DFT results

According to r2SCAN, a (1 0 0) slab of purple plague (gold dialuminide) (terminated by a half layer of Au, with 2 Al beneath) has a surface energy of 1.58 J/m^2.

At the r2SCAN level, the (01-11) surface of Sr10(PO4)6S [P-3] (ending in O over Sr and O) shows a surface energy of 0.80 J/m^2.

At the r2SCAN level, the (1 0 1) tetragonal NaMgAs surface [P4/nmm, no. 129] (Na-terminated, with Mg beneath) shows a surface energy of 0.52 J/m^2.

At the r2SCAN level, the (1 1 0) tetragonal beryllium selenide surface [P4_2/mnm, no. 136] (terminated by a half layer of Be2Se2, with Be beneath) shows a surface energy of 0.46 J/m^2.

At the r2SCAN level, the (1 0 -1) monoclinic Na2Mn(NH2)4 surface [P2_1/c, no. 14] (H-terminated, with H (out of NaNH), NH2 (out of NaN3H3), H, NaN2H (out of NaN3H3), NaN (out of NaNH) and Mn beneath) shows a surface energy of 0.23 J/m^2.

At the r2SCAN level, the (10-10) trigonal Cr6C2N surface [P-31m, no. 162] (terminated by a half layer of Cr2N, with Cr2C beneath) shows a surface energy of 2.48 J/m^2.

According to r2SCAN, the (0 0 1) tetragonal MnCo4Ge6 surface [I-42m, no. 121] (terminated by 2 Ge, with 2 Co beneath) has a surface energy of 1.49 J/m^2.

According to r²SCAN+rVV10, the (010) surface of C16H20Cl2FeMnN6O2 [P-1] (ending in H over N) has a surface energy of 0.17 J/m^2.

According to r2SCAN, the (2 1 1) tetragonal CeAu4Zn2 surface [I4/mmm, no. 139] (Au-terminated, with Zn beneath) has a surface energy of 0.97 J/m^2.

At the r2SCAN level, the (100) surface of half-Heusler MgAuSn [F-43m] (ending in half a plane of Au over MgSn) shows a surface energy of 0.99 J/m^2.

At the r2SCAN level, the (0 0 1) monoclinic HfPdGe surface [P2_1/m, no. 11] (HfPdGe-terminated, with Pd beneath) shows a surface energy of 1.95 J/m^2.

At the r2SCAN level, the (1 0 1) orthorhombic BaCu2O3 surface [Cmmm, no. 65] (BaCu2O3-terminated, with BaCu2O3 beneath) shows a surface energy of 0.71 J/m^2.

According to r2SCAN, the (1 1 0) orthorhombic Co3Al2B2 surface [Cmmm, no. 65] (Al-terminated, with B beneath) has a surface energy of 2.73 J/m^2.

At the r²SCAN+rVV10 level, the (10-14) rhombohedral SrGa2Sb2 surface [R-3m, no. 166] (Ga-terminated, with SrSb2 beneath) shows a surface energy of 0.44 J/m^2.

At the r2SCAN level, the (10-10) hexagonal LaTaGe3 surface [P6_3/mmc, no. 194] (Ge-terminated, with La beneath) shows a surface energy of 1.00 J/m^2.

According to r²SCAN+U, a (1 0 -1) slab of piemontite (Ca2MnAl2Si3O12(OH)) (terminated by a half layer of Al, with O beneath) has a surface energy of 1.54 J/m^2.

At the r2SCAN level, the (0 0 1) orthorhombic Ba7Ge6 surface [Pnma, no. 62] (terminated by 2 Ba (out of 6 Ba), with 4 Ba (out of 6 Ba), Ge, Ge and BaGe4 beneath) shows a surface energy of 0.75 J/m^2.

At the r²SCAN+U+rVV10 level, a (1 1 1) slab of monoclinic cesium hexachlorotungstate(V) [C2/c, no. 15] (Cl-terminated, with Cl, Cl, Cl and Cs beneath) shows a surface energy of 0.15 J/m^2.

According to r2SCAN, the (10-11) rhombohedral Y2CSe surface [R-3m, no. 166] (terminated by a half layer of Se, with Y beneath) has a surface energy of 1.26 J/m^2.

According to r2SCAN, the (0 1 0) monoclinic caesium hydrogen sulphate surface (terminated by a half layer of O, with O beneath) has a surface energy of 0.18 J/m^2.

According to r²SCAN+rVV10, the (20-1) surface of Sb2AsS2 [C2/m] (ending in Sb over SbAsS) has a surface energy of 0.27 J/m^2.

According to r²SCAN+rVV10, the (0 0 1) β′-diarsenic tritelluride surface [P2_1/m, no. 11] (terminated by 8 Te, with As beneath) has a surface energy of 0.17 J/m^2.

At the r2SCAN level, the (130) surface of YCr4C4 [I4/m] (ending in Cr over CrC) shows a surface energy of 1.85 J/m^2.

At the r2SCAN level, the (1 0 2) tetragonal BaMg4Si3 surface [P4/mmm, no. 123] (Mg-terminated, with Si beneath) shows a surface energy of 0.76 J/m^2.